Q: What does HSE06+D3(BJ) give for trigonal PtS3TeZr (P3m1) ((0001) biaxial strain, ε = -0.5%)?
A: The volume is 21.2 Å^3/atom.

Q: What does HSE06+D3 give for β-GaS (P63/mmc) (+3% uniaxial strain along [11-20])?
A: The calculated band-gap energy is 2.24 eV.
Experiment gives unstrained GaS (P63/mmc) a band gap of 2.5 eV.

Q: What does PBEsol give for orthorhombic ordered AlP0.2As0.4Sb0.4 (Imm2)?
A: The volume is 24.7 Å^3/atom.

Task: estimate the PBEsol result for tetragonal ordered Sc0.5Ga0.25Al0.25N (P4/mmm).
Answer: Debye temperature from elastic constants 863.9 K